BrCl2Tl (space group Cm), isolated sheet, 1L nanosheet | LDA (remark: doubtful) | electron affinity: 5.6 eV
InN4ScY2 (space group Cmmm), neutral vacancy on the N sublattice (V_{N}) (next to 1 In, 1 Sc and 4 Y), pure-element reservoirs, 32-atom supercell | WC (remark: doubtful: it includes the strain energy of another functional's geometry) | defect formation enthalpy ΔH_f: 3.4 eV
Hg2MgTe6Zn3 (space group P3m1), neutral vacancy on the Te sublattice (V_{Te}) (site 5 of 6), pure-element reservoirs, 48-atom supercell | r²SCAN+SOC (remark: doubtful: it includes the strain energy of another functional's geometry) | defect formation enthalpy ΔH_f: 2.1 eV
Y4SiSe3 (space group I4/mmm) | GGA-PBEsol | minimum optical phonon frequency ω_min at the Γ point (imaginary modes negative): 83.80 1/cm
BaPtAl2 (space group R3m), neutral Al vacancy (site 2 of 2), 32-atom cell, from the pure elements | HSE (remark: doubtful: it includes the strain energy of another functional's geometry) | defect formation enthalpy ΔH_f: 1.2 eV
GaPtV(110) surface (space group I4mm), 7.8 Å thick film | HSE (remark: doubtful: it includes the strain energy of another functional's geometry) | specific surface energy: 1.9 J/m²
MgLa2NbO6 (space group R-3) | GGA-PBEsol | formation enthalpy: -3.1 eV per atom
Co3Fe3Mn (space group Fmm2) | r²SCAN (remark: doubtful) | modulus of rigidity (Hill average): 97.69 GPa | Young's modulus (Voigt–Reuss–Hill average): 243.7 GPa | polycrystalline Poisson's ratio ν (Hill average): 0.247
Mg3Y2(110) surface (space group P4/mmm), 7.9 Å thick film | r²SCAN | work function: 3.7 eV
SnGe2SiSe8 (space group P2), Ga substituting for Ge (site 2 of 2), 1 in 8 | HSE | M_tot per cell: 1 μ_B | maximum spin magnetic moment on a single atom: 0.070 μ_B
As5Ga4In2P (space group P3m1), Ge on the In site (Ge_{In}) (next to 1 As and 3 P), substitution level 1/8 | HSE | theoretical widest DOS gap near the Fermi level E_F: 0.370 eV | theoretical energy of the lowest unoccupied state relative to the highest occupied state: 0.000 eV
AlAu8 (space group C2/m) | r²SCAN | atomic volume: 17 A^3/atom
MnO2Rb (space group P-1) | r²SCAN (remark: not the ground state) | lattice constant a: 6.547 Å | lattice parameter b: 7.737 Å | c-axis length: 8.485 Å
Ag5Rh4 (space group I4/mmm) | GGA-PBEsol | atomic volume: 15 A^3/atom
Al3As6In4P (space group R3m), Hg on the In site (Hg_{In}) (site 1 of 4), substitution level 1/12 | HSE (remark: doubtful) | theoretical widest DOS gap near the Fermi level E_F: 0.966 eV | M_tot per cell: 0.000 μ_B | maximum spin magnetic moment on a single atom: 0.000 μ_B
AgSe3SrY (space group C2/m), neutral vacancy on the Ag sublattice (V_{Ag}), pure-element reservoirs, 36-atom supercell | PET-OMat-S (machine-learned potential) | defect formation enthalpy ΔH_f: 0.2 eV
Ag6Au5In3 (space group P3m1) | optPBE-vdW (remark: doubtful: it includes the strain energy of another functional's geometry) | formation enthalpy: 0.0 eV per atom
Ba6PdRh (space group C2/m), neutral vacancy on the Ba sublattice (V_{Ba}) (site 1 of 2), pure-element reservoirs, 32-atom supercell | TM (remark: doubtful: it includes the strain energy of another functional's geometry) | defect formation enthalpy ΔH_f: 2.1 eV
HfN4NbZr2 (space group I-4m2), neutral Hf antisite on the Nb site (Hf_{Nb}), pure-element reservoirs, 32-atom supercell | PET-MAD-S 1.6 (machine-learned potential) | defect formation enthalpy ΔH_f: -1.8 eV
Mo2S7Sn2Te (space group Cm) | optB88-vdW | density of states N(E) averaged over approximately E_F ± 0.4 eV: 0.435 states/eV per atom
W2S3Te (space group P2/m), sheet, 1 layer | r²SCAN+D3(BJ) (remark: doubtful) | reciprocal of the direction-averaged inverse hole effective mass: 2.859 mₑ
TaW6, slab model of the (10-10) surface, around 10 Å thick, {541} surface in the parent cubic setting, substitutional Re on the outermost W sites | HISS | work function: 4.8 eV
GeHfRh (space group P31m), neutral Ge antisite on the Hf site (Ge_{Hf}), supercell of 27 atoms | r²SCAN | mean radial shift ⟨Δr⟩ of the defect's first neighbours (negative if inward): -0.024 Å | largest atomic shift in the host crystal: 0.848 Å
Mn3N2 (space group I4/mmm), Bi on the Mn site (Bi_{Mn}) (5-fold site), substitution level 1/24 | PET-OMat-S (machine-learned potential) | substitutional energy: 4.7 eV